Relaxed structures from a DFT study of these cases:
- Fe on Ga's site with added H near the interface of amorphous SiO2 on amorphous InGaZnO4
- Fe on Ga's site near the interface of amorphous SiO2 on amorphous InGaZnO4

They can include metastable forms and reference structures, such as a clean host or a free molecule. Learned potentials proposed many of the starting structures, and made any amorphous part.

A periodic cell (FeGa19In20O150Si35Zn20, charge +2, net moment 1 μB), relaxed in HSE06:
245
Lattice="11 0 0 0 11 0 0 0 26.3236" pbc="T T T"
Si 9.308 10.079 0.112
O 4.751 10.306 0.051
O 7.62 9.969 0.24
O 9.777 0.545 0.413
O 6.731 1.902 0.369
Zn 8.868 2.152 0.511
O 4.671 3.748 0.549
O 1.583 7.492 0.522
Zn 0.448 5.826 0.595
Ga 6.266 0.174 0.714
O 2.175 2.507 0.747
O 2.119 10.435 0.822
In 5.405 5.79 0.883
O 9.541 6.05 1.014
O 6.662 7.443 1.104
O 10.017 9.051 1.178
In 8.617 7.616 1.862
Ga 0.942 8.754 1.889
Zn 3.021 3.885 1.972
O 9.117 3.218 2.121
In 1.878 1.01 2.194
O 1.073 4.75 2.212
O 6.019 10.857 2.491
O 4.332 5.434 2.669
Zn 4.58 9.45 2.695
O 2.717 8.499 2.848
Ga 10.719 3.621 2.865
O 0.012 7.507 3.097
O 0.733 10.29 3.13
O 6.036 2.885 3.241
Zn 7.88 2.471 3.326
O 0.496 2.05 3.397
O 3.473 10.988 3.371
O 3.162 2.591 3.477
O 8.177 8.6 3.64
Zn 3.681 7.031 3.732
Ga 5.563 4.56 3.8
Zn 7.402 10.348 3.819
O 7.024 5.663 3.912
Zn 0.83 5.924 3.886
In 4.998 1.271 4.01
O 8.551 0.891 4.222
O 5.141 8.288 4.245
Ga 2.216 9.869 4.163
O 10.364 4.527 4.517
In 10.618 0.646 4.679
Zn 6.857 7.469 4.799
In 9.971 8.174 4.758
O 2.433 6.175 4.967
Ga 2.508 2.226 5.167
In 8.433 4.985 5.326
O 6.181 10.997 5.268
O 1.699 0.595 5.458
O 4.786 4.646 5.481
O 7.293 3.268 5.715
O 2.636 9.055 5.717
O 10.546 9.85 5.705
O 8.606 6.983 5.816
O 4.204 1.913 5.934
Zn 5.061 9.424 5.931
O 0.217 7.016 6.126
In 7.841 1.273 6.323
O 1.825 3.587 6.3
Ga 3.146 4.986 6.277
O 10.019 1.876 6.359
Zn 10.806 3.659 6.354
Ga 1.931 7.546 6.499
Ga 5.665 3.591 6.759
O 6.229 8.051 6.888
O 9.384 4.845 7.345
In 1.997 10.499 7.284
O 3.208 6.472 7.423
Ga 10.034 6.659 7.52
Zn 10 9.858 7.55
O 8.153 10.554 7.451
O 4.239 10.213 7.558
Ga 4.48 1.039 7.652
O 6.101 1.939 7.652
O 3.914 3.928 7.883
O 6.428 4.968 7.879
Zn 5.277 6.705 7.942
Ga 7.522 8.867 7.909
O 1.599 8.594 8.156
O 2.705 1.295 8.276
O 9.221 8.146 8.266
Zn 10.265 1.655 8.365
Ga 2.309 3.077 8.409
O 0.274 10.983 8.447
O 8.422 2.339 8.604
Ga 7.954 4.151 8.63
O 0.484 3.253 8.774
O 0.451 6.15 8.782
In 2.349 7.036 9.42
Ga 6.747 1.666 9.473
O 4.463 7.671 9.502
O 4.998 0.8 9.645
O 6.858 9.246 9.598
Zn 4.775 4.142 9.733
Ga 10.866 4.717 9.726
In 4.771 9.698 9.715
Zn 0.789 9.621 9.942
O 8.987 5.035 9.97
O 3.035 3.104 10.248
O 6.55 3.431 10.158
O 2.714 10.101 10.489
O 3.647 5.623 10.584
In 2.994 1.12 10.703
O 6.628 6.462 10.729
In 8.227 9.944 10.93
O 10.218 10.436 10.859
O 7.452 0.869 10.993
O 1.388 8.014 11.103
Fe 8.049 5.833 11.28
Ga 4.86 6.912 11.316
O 0.674 4.94 11.385
O 9.696 2.524 11.553
Zn 2.56 4.357 11.637
O 9.082 7.065 11.77
Ga 10.553 0.933 11.912
O 4.803 8.747 11.927
O 1.324 1.479 12.083
In 7.634 2.664 12.076
O 3.836 0.424 12.495
O 7.948 4.768 12.473
In 0.325 6.87 12.471
In 2.775 9.22 12.595
Zn 10.707 3.763 12.658
O 7.624 9.449 12.846
O 5.666 2.535 12.913
O 4.667 6.316 13.085
Si 4.908 1.161 13.437
O 9.931 0.016 13.472
O 2.979 4.465 13.532
O 2.192 7.144 13.511
Ga 5.765 9.14 13.528
Zn 8.532 7.88 13.601
O 10.447 5.418 13.705
O 10.441 8.381 13.676
O 5.993 0.05 13.857
Si 3.308 6.059 13.906
O 1.372 10.231 13.874
Zn 7.942 0.133 13.972
O 8.282 2.051 14.086
In 1.821 1.425 14.164
O 10.95 2.566 14.163
Si 10.819 9.852 14.205
O 6.633 7.718 14.4
In 4.872 3.795 14.503
O 4.079 9.221 14.508
O 3.969 1.865 14.584
Si 9.565 2.479 15.014
O 6.365 5.009 15.025
Si 9.807 5.395 15.184
O 8.57 6.465 15.207
Si 6.906 6.452 15.396
O 3.607 5.872 15.522
O 9.227 3.954 15.575
O 10.325 9.941 15.754
O 1.691 1.696 16.14
Si 4.082 9.578 16.106
O 10.956 5.819 16.204
O 9.77 1.479 16.255
O 5.39 10.475 16.372
O 7.891 10.793 16.453
O 2.787 10.375 16.622
Si 9.508 10.962 16.712
O 4.369 3.758 16.786
O 6.59 6.913 16.912
Si 3.565 5.204 17.014
O 4.298 8.269 17.003
Si 6.501 0.192 17.247
O 6.192 1.798 17.224
Si 2.369 0.819 17.273
O 2.065 4.955 17.512
Si 0.544 5.53 17.662
Si 4.88 2.554 17.835
Si 5.336 7.354 17.83
O 3.689 1.498 17.953
O 4.433 6.022 18.092
O 9.896 10.692 18.236
O 0.565 6.982 18.354
O 1.343 0.611 18.496
O 10.624 4.496 18.485
O 6.528 10.654 18.764
O 5.93 8.1 19.141
Si 10.887 0.593 19.169
O 5.286 3.232 19.232
O 10.134 2.017 19.252
O 2.61 8.064 19.611
Si 10.377 3.521 19.754
Si 1.173 7.346 19.788
Si 5.942 9.588 19.839
O 4.393 9.891 20.201
O 3.138 3.973 20.465
Si 4.729 3.87 20.61
O 1.371 5.975 20.595
O 0.208 8.351 20.591
O 0.07 10.968 20.631
O 0.687 3.459 20.679
O 9.143 4.054 20.671
O 5.269 5.38 20.832
Si 3.36 8.828 20.828
Si 1.787 4.522 21.125
O 6.745 9.718 21.22
Si 0.627 9.684 21.423
O 2.234 9.648 21.649
O 4.089 7.68 21.724
O 5.098 2.963 21.885
Si 5.021 6.402 22.061
Si 8.87 3.948 22.264
O 6.481 6.938 22.435
O 7.622 2.983 22.548
O 1.914 4.664 22.718
Si 6.83 10.338 22.736
O 6.142 0.799 22.828
O 8.921 8.006 22.823
Si 6.173 2.397 22.948
O 10.943 9.684 22.865
O 10.221 3.454 22.991
O 8.552 5.393 22.964
O 8.423 10.572 22.997
Si 7.874 6.853 23.201
O 4.357 5.541 23.289
Si 9.467 9.422 23.418
O 6.193 9.369 23.837
Si 2.923 5.052 23.9
O 5.777 2.865 24.459
Si 10.596 3.477 24.567
O 2.38 6.351 24.713
O 2.983 3.705 24.815
O 7.611 6.897 24.81
O 0.745 2.381 24.852
O 9.608 9.377 25.014
O 2.983 0.928 25.138
O 2.837 9.092 25.075
O 10.908 4.959 25.186
O 9.148 3.207 25.285
Si 2.255 2.377 25.446
In 8.72 5.28 25.65
In 6.229 8.441 25.615
Si 2.769 7.579 25.697
Si 3.154 10.478 25.895
Si 5.955 3.211 26.033
O 4.326 7.282 26.162
O 6.876 4.551 26.259

A periodic cell (FeGa19In20O150Si35Zn20, charge +1, net moment 4 μB), relaxed in HSE06:
245
Lattice="11 0 0 0 11 0 0 0 26.3236" pbc="T T T"
O 4.754 10.321 0.024
Si 9.317 10.094 0.093
O 7.626 9.98 0.183
O 9.765 0.56 0.432
O 6.721 1.911 0.421
O 1.557 7.499 0.517
Zn 8.849 2.163 0.567
O 4.651 3.771 0.572
Zn 0.434 5.817 0.582
Ga 6.273 0.17 0.707
O 2.16 2.51 0.721
O 2.127 10.45 0.811
In 5.392 5.816 0.903
O 9.527 6.057 0.994
O 6.643 7.474 1.112
O 10.002 9.053 1.162
In 8.613 7.617 1.856
Ga 0.922 8.737 1.895
Zn 3.002 3.883 1.958
In 1.885 1.014 2.181
O 9.072 3.224 2.169
O 1.054 4.746 2.197
O 6.029 10.81 2.473
O 4.311 5.433 2.669
Zn 4.587 9.413 2.688
O 2.703 8.48 2.84
Ga 10.699 3.618 2.864
O 10.982 7.497 3.09
O 0.728 10.271 3.118
O 6.003 2.862 3.202
O 3.487 10.957 3.344
O 0.468 2.031 3.351
Zn 7.857 2.486 3.421
O 3.138 2.552 3.433
O 8.168 8.575 3.642
Zn 3.658 7.014 3.741
Ga 5.54 4.532 3.783
Zn 7.399 10.323 3.823
O 7.001 5.635 3.918
Zn 0.807 5.917 3.888
In 5.008 1.234 3.991
Ga 2.221 9.862 4.149
O 8.546 0.857 4.23
O 5.13 8.254 4.239
O 10.351 4.532 4.502
In 10.62 0.623 4.647
Zn 6.843 7.437 4.807
In 9.962 8.176 4.764
O 2.411 6.162 4.963
Ga 2.515 2.209 5.141
In 8.407 4.96 5.338
O 6.168 10.948 5.255
O 1.711 0.565 5.402
O 4.744 4.591 5.447
O 7.282 3.196 5.632
O 2.618 9.037 5.707
O 10.529 9.85 5.726
O 8.602 6.968 5.814
O 4.212 1.889 5.897
Zn 5.059 9.383 5.924
O 0.211 7.036 6.12
O 1.822 3.566 6.236
In 7.886 1.246 6.344
O 10.067 1.849 6.32
Zn 10.822 3.644 6.329
Ga 3.124 4.955 6.272
Ga 1.931 7.529 6.507
Ga 5.63 3.525 6.713
O 6.204 7.993 6.887
In 1.957 10.482 7.245
O 9.396 4.807 7.287
O 3.182 6.434 7.416
Ga 10.01 6.632 7.489
O 8.119 10.505 7.474
Ga 4.46 0.978 7.623
O 6.075 1.86 7.605
Zn 9.983 9.831 7.585
O 4.242 10.152 7.556
O 6.453 4.934 7.731
O 3.911 3.896 7.877
Ga 7.497 8.807 7.905
Zn 5.271 6.635 7.974
O 2.707 1.243 8.196
O 1.632 8.597 8.188
Zn 10.307 1.644 8.339
O 9.201 8.111 8.265
O 8.43 2.268 8.451
Ga 2.339 3.005 8.451
O 0.278 10.954 8.455
Ga 7.917 4.088 8.585
O 0.512 3.237 8.741
O 0.409 6.125 8.74
Ga 6.755 1.55 9.382
In 2.294 6.972 9.418
O 4.41 7.595 9.519
O 6.839 9.12 9.614
O 5.006 0.713 9.678
Ga 10.769 4.684 9.656
In 4.742 9.608 9.678
Zn 4.795 4.105 9.761
O 8.929 4.923 9.922
O 6.591 3.348 9.963
Zn 0.892 9.636 9.995
O 3.105 3.015 10.234
O 3.489 5.556 10.577
O 6.336 6.053 10.667
O 2.854 10.099 10.733
O 7.599 0.801 10.83
In 8.286 9.853 10.867
O 10.274 10.376 10.861
In 3.147 1.104 10.952
O 1.391 7.99 11.11
O 0.554 4.954 11.311
Fe 7.922 5.811 11.302
Ga 4.754 6.714 11.366
O 9.771 2.513 11.463
Zn 2.382 4.25 11.531
In 7.754 2.666 11.829
O 9.077 7.022 11.815
Ga 10.597 0.903 11.885
O 1.3 1.577 11.988
O 4.748 8.463 12.075
In 0.238 6.851 12.428
O 5.776 2.563 12.454
Zn 10.645 3.811 12.634
O 7.634 4.706 12.622
In 2.717 8.945 12.735
O 7.609 9.443 12.781
O 3.652 1.109 13.011
O 4.566 5.674 13.106
O 9.931 0.027 13.436
O 2.227 6.858 13.414
O 2.453 4.154 13.466
Ga 5.781 9.166 13.524
O 5.978 0.112 13.631
Si 5.138 1.504 13.556
Zn 8.56 7.9 13.566
O 10.342 5.442 13.702
O 10.448 8.38 13.689
Zn 7.938 0.174 13.826
O 1.385 10.158 13.762
Si 3.119 5.596 13.927
In 1.949 2 14.002
O 8.25 2.104 14.008
In 5.879 4.173 13.981
O 10.893 2.629 14.143
Si 10.858 9.869 14.163
O 6.701 7.766 14.422
O 4.112 9.225 14.508
O 5.062 2.459 14.827
Si 9.505 2.526 14.981
Si 9.815 5.426 15.224
O 8.701 6.62 15.394
O 6.415 5.287 15.519
O 3.438 5.603 15.506
O 9.142 4 15.554
Si 7.057 6.717 15.627
O 10.378 9.996 15.718
O 2.129 1.969 15.968
Si 4.096 9.681 16.082
O 9.748 1.519 16.211
O 0.07 5.688 16.176
O 5.41 10.601 16.266
O 7.913 10.772 16.449
O 2.779 10.486 16.518
Si 9.523 10.988 16.665
Si 3.609 5.106 17.048
Si 2.492 0.97 17.149
O 4.414 3.731 17.088
O 6.708 7.361 17.057
O 4.292 8.438 17.074
Si 6.53 0.185 17.248
O 6.327 1.779 17.415
O 2.116 4.958 17.666
Si 0.599 5.514 17.678
Si 5.312 7.483 17.878
O 3.801 1.401 18.015
Si 4.973 2.512 17.962
O 4.489 6.107 17.968
O 1.281 0.892 18.211
O 9.931 10.748 18.193
O 0.568 7.001 18.313
O 10.61 4.54 18.508
O 6.492 10.517 18.716
Si 10.938 0.693 19.054
O 10.107 2.059 19.278
O 5.777 8.07 19.319
O 5.355 3.073 19.436
O 2.606 8.107 19.612
Si 1.165 7.382 19.749
Si 10.353 3.564 19.77
Si 5.89 9.596 19.894
O 4.362 9.95 20.309
O 0.29 0.025 20.468
O 3.124 3.991 20.453
O 0.183 8.394 20.533
O 1.361 6.022 20.582
O 0.658 3.513 20.706
Si 4.705 3.837 20.684
O 9.111 4.089 20.686
O 5.261 5.349 20.874
Si 3.347 8.829 20.864
Si 1.782 4.567 21.108
O 6.74 9.781 21.242
Si 0.632 9.727 21.348
O 4.065 7.662 21.742
O 2.206 9.595 21.712
O 4.966 3.002 22.039
Si 5.021 6.403 22.073
Si 8.824 3.968 22.271
O 6.485 6.957 22.422
O 7.542 3.041 22.545
O 1.928 4.716 22.702
O 10.853 9.82 22.738
O 8.909 8.047 22.839
Si 6.775 10.37 22.767
O 6.093 0.831 22.873
Si 6.117 2.426 23.003
O 10.158 3.433 23.003
O 8.55 5.419 22.994
O 8.355 10.612 23.074
Si 7.866 6.885 23.207
O 4.375 5.574 23.335
Si 9.447 9.48 23.402
O 6.12 9.371 23.83
Si 2.928 5.067 23.9
O 5.782 2.876 24.528
Si 10.566 3.465 24.57
O 2.367 6.351 24.73
O 0.731 2.38 24.828
O 2.972 3.708 24.799
O 7.592 6.922 24.816
O 9.686 9.431 24.99
O 2.973 0.933 25.113
O 2.826 9.097 25.071
O 10.886 4.953 25.172
O 9.132 3.199 25.319
Si 2.241 2.381 25.424
In 8.7 5.283 25.635
In 6.197 8.456 25.613
Si 2.752 7.588 25.702
Si 3.153 10.489 25.879
Si 5.951 3.224 26.093
O 4.306 7.299 26.181
O 6.872 4.566 26.312

A periodic cell (FeGa19In20O150Si35Zn20, net moment 5 μB), relaxed in HSE06:
245
Lattice="11 0 0 0 11 0 0 0 26.3236" pbc="T T T"
O 4.77 10.325 0.001
Si 9.313 10.082 0.087
O 7.623 9.969 0.172
O 9.754 0.555 0.396
O 6.717 1.901 0.408
O 1.558 7.499 0.522
Zn 8.845 2.158 0.587
O 4.649 3.766 0.557
Zn 0.436 5.811 0.591
Ga 6.278 0.162 0.717
O 2.176 2.508 0.72
O 2.152 10.462 0.813
In 5.396 5.804 0.916
O 9.529 6.057 0.989
O 6.649 7.461 1.113
O 9.997 9.053 1.165
In 8.618 7.609 1.869
Ga 0.936 8.721 1.92
Zn 2.999 3.879 1.98
In 1.916 1.012 2.198
O 9.053 3.223 2.179
O 1.051 4.735 2.188
O 6.051 10.779 2.476
O 4.324 5.409 2.675
Zn 4.62 9.387 2.741
O 2.727 8.468 2.845
Ga 10.692 3.607 2.86
O 10.98 7.487 3.088
O 0.755 10.255 3.119
O 5.994 2.834 3.193
O 0.441 2.001 3.301
O 3.125 2.535 3.442
O 3.515 10.941 3.354
Zn 7.86 2.494 3.47
O 8.168 8.552 3.65
Ga 5.552 4.505 3.799
Zn 3.667 6.993 3.757
O 7.015 5.606 3.925
Zn 0.806 5.904 3.902
Zn 7.416 10.303 3.853
In 5.04 1.2 4.022
O 8.557 0.841 4.242
Ga 2.242 9.855 4.163
O 5.145 8.212 4.276
O 10.362 4.522 4.493
In 10.641 0.62 4.649
In 9.956 8.167 4.772
O 2.421 6.136 4.94
Zn 6.846 7.395 4.853
Ga 2.562 2.203 5.176
O 6.169 10.886 5.269
O 1.74 0.56 5.397
In 8.415 4.941 5.372
O 4.764 4.574 5.462
O 7.303 3.164 5.593
O 2.631 9.015 5.713
O 10.544 9.843 5.715
O 8.595 6.954 5.819
O 4.257 1.878 5.908
Zn 5.066 9.314 5.985
O 0.193 7.017 6.1
O 10.115 1.864 6.302
O 1.872 3.562 6.254
Zn 10.879 3.657 6.322
Ga 3.153 4.979 6.292
In 7.936 1.252 6.361
Ga 1.895 7.529 6.519
Ga 5.652 3.524 6.747
O 6.235 7.95 6.973
O 9.456 4.785 7.274
In 2.006 10.488 7.255
O 3.007 6.386 7.449
Ga 10.018 6.623 7.502
O 8.175 10.513 7.459
O 6.134 1.839 7.608
Zn 10.044 9.826 7.595
O 4.251 10.153 7.568
Ga 4.509 0.974 7.653
O 6.595 4.906 7.685
O 4 3.897 7.907
Ga 7.532 8.848 7.904
O 2.748 1.264 8.18
O 1.584 8.624 8.179
Zn 10.373 1.659 8.332
O 9.224 8.122 8.254
O 8.492 2.22 8.44
Zn 5.674 6.626 8.383
O 0.319 10.981 8.445
Ga 2.409 3.023 8.471
Ga 7.976 4.021 8.596
O 0.576 3.25 8.748
O 0.371 6.159 8.776
Ga 6.816 1.481 9.403
In 2.283 6.979 9.401
O 4.343 7.65 9.504
O 6.853 9.111 9.612
O 5.034 0.713 9.677
Ga 10.799 4.676 9.655
In 4.756 9.624 9.718
Zn 4.847 4.108 9.835
O 6.638 3.299 9.935
O 8.971 4.875 9.915
Zn 0.922 9.655 9.992
O 3.138 3.023 10.262
O 6.246 6.094 10.424
O 3.462 5.572 10.572
O 2.859 10.129 10.749
O 7.666 0.716 10.841
In 8.353 9.682 10.914
O 10.305 10.357 10.854
In 3.159 1.125 11.008
O 1.386 8.005 11.099
Fe 7.928 5.837 11.211
O 0.532 4.974 11.327
Ga 4.754 6.734 11.318
O 9.764 2.507 11.456
Zn 2.365 4.28 11.53
O 8.99 7.302 11.667
In 7.737 2.65 11.821
Ga 10.587 0.897 11.859
O 1.286 1.589 11.992
O 4.746 8.481 12.069
O 5.723 2.494 12.362
In 0.136 6.911 12.354
Zn 10.573 3.839 12.623
O 7.58 4.635 12.59
In 2.696 8.918 12.733
O 7.57 9.48 12.822
O 3.613 1.129 13.075
O 4.563 5.702 13.076
O 9.934 0.035 13.423
O 2.193 6.859 13.391
O 2.454 4.169 13.463
Zn 8.514 7.899 13.541
Ga 5.755 9.19 13.534
Si 5.123 1.533 13.55
O 5.932 0.127 13.673
O 10.238 5.5 13.653
O 10.408 8.377 13.717
Zn 7.913 0.195 13.759
O 1.372 10.126 13.764
In 5.953 4.22 13.908
Si 3.118 5.62 13.9
In 1.915 2.058 14.001
O 8.235 2.089 14.014
O 10.867 2.683 14.153
Si 10.84 9.87 14.158
O 6.667 7.767 14.416
O 4.089 9.217 14.522
O 5.12 2.536 14.787
Si 9.475 2.541 14.979
Si 9.763 5.447 15.196
O 8.662 6.637 15.423
O 9.097 4.019 15.536
O 6.358 5.311 15.529
O 3.422 5.638 15.487
Si 7.016 6.731 15.63
O 10.365 10.021 15.717
O 2.113 1.997 15.971
O 0.039 5.679 16.14
Si 4.066 9.689 16.086
O 9.728 1.542 16.219
O 5.386 10.597 16.29
O 2.754 10.508 16.517
O 7.899 10.775 16.483
Si 9.506 0.006 16.661
Si 3.596 5.121 17.016
Si 2.475 0.992 17.143
O 4.392 3.741 17.075
O 6.667 7.397 17.055
O 4.238 8.455 17.096
Si 6.512 0.19 17.256
O 6.31 1.787 17.411
O 2.098 4.964 17.633
Si 0.581 5.513 17.638
Si 4.958 2.526 17.945
Si 5.274 7.497 17.875
O 3.787 1.416 18.011
O 4.463 6.113 17.963
O 1.274 0.917 18.22
O 9.928 10.759 18.189
O 0.554 6.998 18.287
O 10.601 4.543 18.493
O 6.465 10.537 18.735
Si 10.928 0.704 19.05
O 10.093 2.067 19.286
O 5.742 8.079 19.322
O 5.343 3.087 19.421
O 2.59 8.111 19.601
Si 1.148 7.383 19.722
Si 10.347 3.575 19.76
Si 5.865 9.602 19.897
O 4.339 9.957 20.325
O 0.28 0.029 20.465
O 3.118 4 20.46
O 0.163 8.397 20.503
O 1.347 6.03 20.568
O 0.652 3.524 20.698
Si 4.7 3.841 20.675
O 9.111 4.102 20.686
O 5.258 5.352 20.868
Si 3.327 8.824 20.859
Si 1.772 4.58 21.103
O 6.721 9.775 21.246
Si 0.611 9.722 21.332
O 4.047 7.656 21.735
O 2.181 9.579 21.709
O 4.971 3 22.025
Si 5.009 6.403 22.067
Si 8.822 3.962 22.27
O 6.472 6.954 22.421
O 7.546 3.024 22.531
O 1.911 4.736 22.697
O 10.831 9.808 22.722
O 8.896 8.034 22.832
Si 6.76 10.36 22.771
O 6.083 0.825 22.875
Si 6.116 2.422 22.996
O 10.154 3.429 23.007
O 8.534 5.409 22.993
O 8.34 10.599 23.078
Si 7.852 6.876 23.208
O 4.364 5.57 23.326
Si 9.433 9.466 23.401
O 6.108 9.357 23.83
Si 2.917 5.072 23.897
O 5.787 2.882 24.517
Si 10.564 3.461 24.576
O 2.366 6.356 24.732
O 0.732 2.379 24.831
O 2.965 3.708 24.785
O 7.583 6.914 24.815
O 9.682 9.409 24.985
O 2.978 0.935 25.101
O 2.832 9.096 25.076
O 10.886 4.952 25.169
O 9.134 3.194 25.329
Si 2.245 2.38 25.426
In 8.698 5.278 25.64
In 6.19 8.454 25.623
Si 2.755 7.59 25.71
Si 3.165 10.494 25.878
Si 5.951 3.218 26.087
O 4.307 7.29 26.186
O 6.874 4.558 26.312

A periodic cell (FeGa19In20O150Si35Zn20, charge -1, net moment 4 μB), relaxed in HSE06:
245
Lattice="11 0 0 0 11 0 0 0 26.3236" pbc="T T T"
Si 9.313 10.07 0.075
O 7.623 9.966 0.154
O 9.751 0.551 0.344
O 6.718 1.898 0.385
O 4.651 3.77 0.541
O 1.563 7.503 0.522
Zn 8.845 2.148 0.596
Zn 0.45 5.806 0.591
Ga 6.284 0.161 0.713
O 2.19 2.51 0.713
O 2.166 10.476 0.806
In 5.407 5.798 0.929
O 9.545 6.055 0.984
O 6.674 7.445 1.109
O 9.998 9.057 1.163
In 8.645 7.598 1.89
Ga 0.946 8.713 1.938
Zn 2.994 3.884 1.994
In 1.939 1.018 2.203
O 9.042 3.215 2.175
O 1.057 4.734 2.176
O 6.073 10.766 2.465
O 4.329 5.395 2.673
Ga 10.686 3.609 2.847
O 2.733 8.466 2.841
Zn 4.649 9.38 2.762
O 10.969 7.488 3.087
O 0.775 10.255 3.117
O 5.991 2.821 3.168
O 0.426 1.992 3.256
O 3.54 10.938 3.34
O 3.123 2.529 3.442
Zn 7.869 2.51 3.513
O 8.175 8.549 3.65
Ga 5.563 4.489 3.8
Zn 3.668 6.984 3.754
O 7.024 5.593 3.922
Zn 0.796 5.905 3.923
Zn 7.431 10.299 3.862
In 5.065 1.19 4.033
O 8.575 0.828 4.25
Ga 2.265 9.864 4.163
O 5.152 8.185 4.267
O 10.354 4.536 4.459
In 10.668 0.621 4.638
In 9.955 8.172 4.791
O 2.43 6.128 4.93
Zn 6.848 7.381 4.86
Ga 2.6 2.212 5.196
O 6.156 10.84 5.251
O 1.776 0.562 5.386
In 8.397 4.941 5.42
O 7.337 3.126 5.529
O 4.782 4.562 5.462
O 2.664 9.015 5.702
O 10.553 9.854 5.716
O 8.589 6.963 5.816
O 4.296 1.885 5.915
Zn 5.063 9.287 5.996
O 0.208 7.019 6.087
O 1.898 3.582 6.227
O 10.179 1.879 6.278
Zn 10.922 3.683 6.267
Ga 3.177 4.988 6.302
In 8.005 1.257 6.376
Ga 1.909 7.54 6.516
Ga 5.669 3.498 6.75
O 6.229 7.916 6.979
O 9.538 4.779 7.223
In 2.052 10.508 7.259
O 3.025 6.403 7.441
Ga 10.051 6.61 7.513
O 8.173 10.496 7.464
O 6.19 1.816 7.585
O 6.687 4.859 7.611
Zn 10.067 9.839 7.611
O 4.255 10.153 7.566
Ga 4.559 0.964 7.686
O 4.048 3.927 7.924
Ga 7.543 8.814 7.897
O 2.798 1.301 8.19
O 9.252 8.124 8.228
O 1.578 8.643 8.151
Zn 10.466 1.705 8.316
O 0.36 0.004 8.422
O 8.564 2.188 8.402
Zn 5.66 6.588 8.406
Ga 2.49 3.055 8.549
Ga 8.008 3.989 8.625
O 0.659 3.267 8.811
O 0.392 6.166 8.775
Ga 6.916 1.396 9.382
In 2.25 7.032 9.401
O 4.323 7.67 9.5
O 5.103 0.686 9.649
O 6.878 9.038 9.614
Ga 10.794 4.69 9.666
In 4.795 9.614 9.747
O 8.993 4.904 9.849
O 6.717 3.203 9.903
Zn 4.969 4.122 9.914
Zn 0.97 9.736 10.013
O 3.252 3.072 10.322
O 6.015 5.845 10.344
O 3.245 5.686 10.654
O 7.722 0.641 10.847
O 2.903 10.182 10.763
O 10.338 10.399 10.828
In 8.431 9.565 10.91
In 3.245 1.166 11.07
O 1.372 8.086 11.117
Fe 7.885 5.907 11.252
Ga 4.671 6.708 11.295
O 0.47 4.995 11.363
O 9.726 2.52 11.463
Zn 2.296 4.282 11.546
O 9.037 7.455 11.599
Ga 10.585 0.931 11.837
In 7.682 2.639 11.809
O 1.297 1.63 11.968
O 4.737 8.459 12.072
O 5.643 2.358 12.262
In 0.099 6.952 12.323
Zn 10.435 3.896 12.624
O 7.501 4.564 12.615
In 2.684 8.919 12.737
O 7.541 9.477 12.803
O 4.523 5.702 13.088
O 3.572 1.102 13.162
O 9.941 0.045 13.401
O 2.149 6.875 13.414
Si 5.109 1.514 13.548
O 2.414 4.179 13.488
Zn 8.509 7.908 13.512
Ga 5.751 9.175 13.531
Zn 7.902 0.197 13.649
O 5.909 0.105 13.715
O 10.14 5.56 13.654
O 10.392 8.383 13.753
O 1.367 10.129 13.777
In 5.948 4.264 13.929
Si 3.078 5.633 13.902
In 1.863 2.092 13.993
O 8.201 2.062 14.025
O 10.819 2.715 14.144
Si 10.831 9.883 14.157
O 6.692 7.76 14.414
O 4.085 9.19 14.537
O 5.163 2.559 14.752
Si 9.434 2.542 14.975
Si 9.722 5.453 15.209
O 9.05 4.021 15.533
O 3.388 5.657 15.495
O 8.649 6.64 15.527
O 6.313 5.347 15.579
Si 7.006 6.752 15.66
O 10.356 10.052 15.717
O 2.085 2.022 15.97
O 0.034 5.637 16.126
Si 4.044 9.689 16.087
O 9.7 1.559 16.231
O 5.367 10.583 16.32
O 2.737 10.528 16.501
O 7.888 10.763 16.532
Si 9.489 0.019 16.665
Si 3.585 5.128 17.01
Si 2.459 1.01 17.127
O 4.386 3.749 17.059
O 6.627 7.458 17.062
O 4.177 8.466 17.123
Si 6.497 0.188 17.27
O 6.298 1.788 17.406
O 2.093 4.955 17.644
Si 0.574 5.498 17.624
Si 4.947 2.533 17.929
Si 5.234 7.516 17.88
O 3.772 1.429 17.999
O 4.446 6.118 17.969
O 1.274 0.931 18.225
O 9.932 10.763 18.19
O 0.546 6.989 18.27
O 10.595 4.54 18.496
O 6.433 10.56 18.763
Si 10.929 0.705 19.048
O 10.089 2.063 19.3
O 5.701 8.09 19.334
O 5.33 3.094 19.408
O 2.576 8.111 19.599
Si 1.134 7.381 19.705
Si 10.345 3.574 19.761
Si 5.838 9.611 19.911
O 4.314 9.963 20.354
O 0.286 0.027 20.462
O 3.113 4.009 20.47
O 0.145 8.395 20.483
O 1.332 6.034 20.562
O 0.649 3.527 20.702
Si 4.696 3.84 20.669
O 9.108 4.099 20.686
O 5.263 5.347 20.865
Si 3.31 8.813 20.864
Si 1.765 4.589 21.104
Si 0.595 9.713 21.324
O 6.703 9.77 21.256
O 4.033 7.642 21.733
O 2.158 9.553 21.72
O 4.975 2.988 22.011
Si 5.005 6.397 22.063
Si 8.819 3.951 22.269
O 6.465 6.952 22.418
O 7.548 3.002 22.522
O 1.901 4.756 22.697
O 10.81 9.802 22.709
O 8.888 8.02 22.818
Si 6.744 10.349 22.781
O 6.072 0.816 22.889
Si 6.114 2.415 22.992
O 10.152 3.422 23.007
O 8.521 5.396 22.986
O 8.326 10.585 23.089
Si 7.845 6.864 23.205
O 4.362 5.561 23.32
Si 9.42 9.449 23.398
O 6.094 9.34 23.833
Si 2.914 5.074 23.897
O 5.788 2.895 24.504
Si 10.566 3.459 24.578
O 2.377 6.359 24.737
O 0.737 2.378 24.827
O 2.965 3.705 24.77
O 7.584 6.906 24.81
O 9.679 9.375 24.979
O 2.984 0.935 25.086
O 2.841 9.096 25.076
O 10.892 4.952 25.16
O 9.14 3.193 25.334
Si 2.251 2.378 25.423
In 8.703 5.276 25.648
In 6.196 8.449 25.635
Si 2.764 7.593 25.718
Si 3.176 10.499 25.873
Si 5.954 3.219 26.079
O 4.315 7.29 26.195
O 6.88 4.556 26.307
O 4.781 10.331 26.307
